Simulation summary

compound  symmetry  method  magnetic moment [Bohr magnetons per atom]
AgCdAlTe3  Cm  HSE  0.0
Zr2BSb  P63/mmc  r²SCAN  0.0
wakefieldite (VYO4)  -  HSE  0.0
AgTlO2  R-3m  r²SCAN+rVV10  0.0
Hf4Ca3SrO12  Pm  HSE  0.0
Ruddlesden-Popper Ti2Ca3O7  -  HSE  0.0
rhombohedral Cu9S5  -  r²SCAN  0.0
CeGeO4  I41/amd  r²SCAN  0.0
ZnMgSi2P4  I-4  HSE  0.0
CsLaO2  P63/mmc  r²SCANh  0.0
ThZr4  I4/m  r²SCAN  0.0
ZrMnSr2O6  Fm-3m  r²SCAN+U  0.0